TiP2O6F2 [P-3m1] was studied in r2SCAN+D3(BJ) (remark: doubtful), where its unit-cell parameter c equals 5.767 Å.
Mn2CoSi3 [Cmmm] (under uniaxial strain of +1.5% in the [100] direction) was studied in r2SCAN (remark: doubtful: the average over energy may be far from the value at the Fermi level itself, and can even change the other way), where its N(E) within ~0.4 eV of EF equals 0.364 states/eV per atom.
Within TM, ErPtO2 [R-3m] (on the lattice of ErNiO2) is found to have a total magnetic moment per atom of 0.74 Bohr magnetons per atom.
Within TASK, ZrGeSiN4 [Imma] is found to have a theoretical band gap Eg of 1.30 eV.